Calculated properties

shorted metal-ferroelectric-metal structure of Pca2_1 Hf0.5Zr0.5O2(001) with Mo(110) as top and bottom electrodes, 8 cation planes thick, ordered alloy, bcc Mo strained to fit the film, abrupt single-domain model, polarization counted from cubic fluorite, with V in place of all the outermost cations and 1/2 O added for each outermost cation at its top interface, polarized away from the top interface, at the interface that the polarization points toward by r2SCAN+rVV10 (remark: not checked against measurements; the film reconstructed here) => areal density of contacts from the film's O to the electrode's Mo 11.4 per nm², shortest length of contacts from the film's O to the electrode's Mo 2.09 Å, mean length of contacts from the film's O to the electrode's Mo 2.17 Å, areal density of contacts from the film's Hf to the electrode's Mo 13.9 per nm², shortest length of contacts from the film's Hf to the electrode's Mo 2.79 Å, mean length of contacts from the film's Hf to the electrode's Mo 3.28 Å
O vacancy with 2 H atoms added near the interface between amorphous Al2O3 and β-Ga2O3(-201), 3.3 Å on the β-Ga2O3 side of interface 1 by DFT-HSE06 (remark: one site in one model; the passivant doesn't stay bonded at the defect) => net spin moment (charge state +4) 0.00 μB
Al [Fm-3m], S_i at the 1/2⟨110⟩ 60° dislocation, b = 1/2⟨110⟩, ξ ∥ ⟨110⟩, (111) glide plane, defect repeated periodically every 8.5 Å along the line by DFT-PBEsol => distance from S to its nearest atom (in the bulk) 2.22 Å, Löwdin charge of S (in the bulk) -0.02 e
aqueous cleavage of the Si-N bond of Si(OPO(OH)2)(OH)2-NHSiH3 (a cluster model of nitride in phosphoric acid) by HF with H3O⁺, 3 additional explicit water molecules, 1 M preassociated etchant, associative pathway by ωB97M-V/C-PCM//B3LYP-D4 (remark: this method missed its lab check) => Gibbs energy of the reactant complex relative to the separated reactants (25 °C) -7.7 kJ/mol
4H-SiC(0001) passivated with one OH group per surface silicon, band of the Si-O stretch of OH bonded to Si (the higher in wavenumber of 2 such; one mode per cell), slab model with a cell area of 1.0 nm² by r2SCAN+rVV10 (remark: not checked against measurements; an idealized termination) => infrared intensity (per cell, field normal to the surface) 400 km/mol
Sc diffusion along the coincidence interface of Rh(111) with Al-terminated α-Al2O3(0001), matched at 3:1 surface cells, rotated by 30°, Al2O3 strained by -2.2% and -2.2% by DFT-PBEsol (remark: the same calculation in r2SCAN missed its lab check; an idealized interface; the cell's two interfaces act on each other across the thin layer) => migration barrier of the pair of substitutional Sc and a vacancy on Rh sites (along [-101]) 2.04 eV, migration barrier of the pair of substitutional Sc and a vacancy on Rh sites (along [1-21]) 2.04 eV
zinc blende GaAs [F-43m], iridium dopant on a gallium site, charge state +1, 1 unpaired electron, free-carrier scattering neglected, defect concentration 1 × 10²⁰ cm⁻³ by r2SCAN + T-matrix and Boltzmann transport (remark: this method missed its lab check on dopants that give free carriers; the defect's scattering is probably a little low; leaves out scattering by the defect's spin or reorientation; rough, as its electronic state depends on the k-points) => lattice thermal conductivity at 300 K (with only the defect's force-constant change) 18.5 W/(m K)
splitting of surface-bound SiBr3N(CH3)2 into surface-bound N(CH3)2 and SiBr3 on the Si-terminated (210) face of HfSi (b shortest, a longest) by harmonic transition-state theory on rev-vdW-DF2 (remark: this method missed its lab check on barriers; the path may rise further; a lower path, on which other bonds change too, may exist; only an estimate, as no saddle converged) => log10 of the forward rate constant in s⁻¹ (200 °C) 6.4, log10 of the forward rate constant in s⁻¹ (300 °C) 7.2, log10 of the forward rate constant in s⁻¹ (400 °C) 7.8, log10 of the backward rate constant in s⁻¹ (300 °C, per site at unit coverages) -6.8, log10 of the reaction probability per collision from the gas (300 °C) -1.3
In at the Mo/β-Si3N4 coincidence phase boundary, (110) plane of Mo against (0001) plane of β-Si3N4, A = 1.05 nm² per solute, coincidence lattice of 15:2 surface meshes, azimuthal rotation 19.5°, Si3N4 strained by 3.6% and 1.5% by DFT-r2SCAN (remark: this method missed its lab check; an idealized interface, with no sites tried inside the Si3N4; the fracture surfaces are metastable) => Rice-Wang change in the work of separation per solute atom (negative if embrittling) (solute on the Mo fracture surface) -1.11 eV, change in the work of separation per area (solute on the Mo fracture surface) -0.17 J/m²
RuAl(110) bearing 6.0 Cl per nm² on the terrace, etch step *RuCl + *Cl → RuCl2(g) (the Ru is an adatom, and takes Cl from the terrace), in-plane supercell area: 1.00 nm2 by r2SCAN+rVV10 (remark: not checked against measurements; r2SCAN+rVV10's magnetism here may be an artefact) => reaction energy (to the adsorbed products, before desorption) 0.20 eV
As_In near the interface of HfO2 on InAs(001) with In termination, 6.7 Å into the InAs from interface 2, the lower cation-terminated (001) face of InAs against HfO2, at a site bonded to 4 As by DFT-r2SCAN (remark: one site in one model; shallow levels aren't counted) => stable charge across the gap of InAs 2 e
Pb atom adsorbed on free-standing graphene containing a divacancy with 4 O-for-C substitutions around its edge by r2SCAN+rVV10 (remark: this method missed its lab check; the highest hop lies on one face, not in the crossing) => energy relative to the free atom (at the transition state for passing through) 1.11 eV, energy relative to bulk Pb (at the transition state for passing through) 4.21 eV, energy relative to an adatom on the pristine sheet (at the transition state for passing through) 1.58 eV
α-cristobalite SiO2(101) with 4.9 single silanols per nm², band of the O-H stretch of OH bonded to Si (mixed with the O-H stretch of weakly hydrogen-bonded OH bonded to Si; the lower in wavenumber of 2 such; one mode per cell) at the reacting site before the step La-O-H* + HfCl4 → La-O-HfCl3* + HCl (earlier: LaCp3 binds at O-H and loses Cp as CpH, then H2O replaces the grafted group's Cp with OH, releasing CpH (twice)), 1.6 nm² cell by DFT-PBEsol (remark: not checked against measurements; other bonds also changed, which the equation doesn't show) => infrared intensity (per cell, field normal to the surface) 11 km/mol
Mo(NH2)(PF3)3* → Mo(PF3)3* + NH2* on the Mo/N-terminated β-Mo2N(001) surface by r2SCAN+rVV10//rev-vdW-DF2 (remark: this method puts whole depositions too far uphill) => reaction energy (each species adsorbed separately) 0.64 eV
fluorinated (001)-oriented m-HfO2 slab with 7.6 bridge-bonded F atoms per nm², F atom (bonded to C, and to Hf of the surface) of intact adsorbed CF4, coverage = 0.95/nm2 by HSE06 ΔSCF on r2SCAN+rVV10 geometries (remark: its lab check passed, but had no case like this; one of several forms of this termination; the surface is metastable, as it has a lower form) => core-level F 1s binding energy (from the vacuum level of the adsorbate-free surface, calibrated to one measured line) 694.91 eV
amorphous In-Ga mixed oxide with a molar In-to-Ga ratio of 1:1, O atom (bonded to 3 In and 1 Ga; to 2 In and 1 Ga without the defect; 2.85 Å from the defect) at an O vacancy holding two H (charge +2; as one H on metal and a hydroxyl; the missing O was bonded to 3 In and 1 Ga; nearest metals In at 2.0 Å, In at 2.2 Å, Ga at 2.4 Å, In at 2.8 Å and In at 3.8 Å) by DFT-r2SCAN (remark: not checked against measurements; a learned potential made the glass; without the cell's charged background, about 0.2 eV higher per unit of positive charge; with the core hole its sign may differ) => initial-state O 1s binding-energy shift (relative to its element's mean in the defect-free film) 0.35 eV, initial-state O 1s binding-energy shift (relative to the same atom without the defect) 0.14 eV